PBEsol on rescaled r2SCAN geometries run on Nb4N3 [I4/mmm], neutral N vacancy, the lowest of the inequivalent N sites, removed N referred to the pure element (remark: not checked against measurements) finished: formation enthalpy = 2.6 eV